a free-standing (101) film of 8 cation layers cut from polar orthorhombic (Pca21) ZrO2, polar axis c, with 1 × (F⁻ added on the positive face and O replaced by F on the negative face) per 37 Å² cell; r²SCAN+rVV10 (remark: not checked against measurements); average bond length in cation layer 1 from the positive polar surface 2.075 angstrom; average bond length in cation layer 2 from the positive polar surface 2.168 angstrom; average bond length in cation layer 3 from the positive polar surface 2.160 angstrom; average bond length in cation layer 4 from the positive polar surface 2.150 angstrom; average bond length in cation layer 5 from the positive polar surface 2.146 angstrom; average bond length in cation layer 6 from the positive polar surface 2.147 angstrom